{"compound": "ThRhPd2", "space_group": "P4/mmm", "system": "spin-orbit: if heavy", "method": "the Boltzmann equation for a metal (on r2SCAN's electron-phonon coupling, with PBEsol's spin-orbit correction)", "r2SCAN electron-phonon resistivity at 300 K, SOC-corrected where applicable [micro-ohm cm]": 13.10, "electrical resistivity due to phonon scattering at 300 K in the direction of highest conductivity (r²SCAN plus any spin-orbit coupling correction) [micro-ohm cm]": 12.61, "resistivity anisotropy ρ_max/ρ_min (r2SCAN, with any spin-orbit correction)": 1.13, "electron λ_mfp (300 K, r2SCAN, any SOC correction applied) [nm]": 15.2, "Drude relaxation time at 300 K [fs]": 20.1, "electrical resistivity of a square nanowire 8 nm wide at 300 K (r2SCAN, with any SOC correction) [micro-ohm cm]": 21.0}
{"compound": "TaMo", "space_group": "Pm-3m", "system": "spin-orbit: if heavy", "method": "the Boltzmann equation for a metal (on r2SCAN's electron-phonon coupling, with PBEsol's spin-orbit correction)", "r2SCAN electron-phonon resistivity at 300 K, SOC-corrected where applicable [micro-ohm cm]": 4.53, "electrical resistivity due to phonon scattering at 300 K in the direction of highest conductivity (r²SCAN plus any spin-orbit coupling correction) [micro-ohm cm]": 4.53, "resistivity anisotropy ρ_max/ρ_min (r2SCAN, with any spin-orbit correction)": 1.00, "electron λ_mfp (300 K, r2SCAN, any SOC correction applied) [nm]": 16.7, "Drude momentum relaxation time of electrons at 300 K in r2SCAN, with any spin-orbit coupling correction included [fs]": 17.4, "300 K nanowire resistivity for a square cross section 8 nm on a side [micro-ohm cm]": 14.2}